DFT results

When a 2D sheet of MoReSe$_{4}$ is calculated with PBE, the electronic DOS in a window of about ±0.2 eV centered on the Fermi energy is 0.416 states/eV per atom.